Calculated properties

1. SnSi4C5 (P3m1, No. 156), ε_[11-20] = +1.5%, uniaxial: HSE06@PBE calculated smallest direct gap 3.513 eV
2. beta-Mg3As2 (P-3m1): PW91 lowest optical phonon at the zone centre (negative if imaginary) 99.84 cm⁻¹
3. MgAg2Cd (Fm-3m): DFT-PBE density of states within about 0.2 eV of the Fermi level 0.273 states/eV per atom, mean Fermi velocity 13.58 10⁵ m/s, Drude plasma energy (mean over directions) 8.493 eV, resistivity times mean free path, ρλ (mean over directions) 9.448 10⁻¹⁶ Ω m²
4. In4SbAs2P (P-42m, No. 111), -3% (110) biaxial strain: GFN1-xTB (tight binding) volume 26.9 Å³ per atom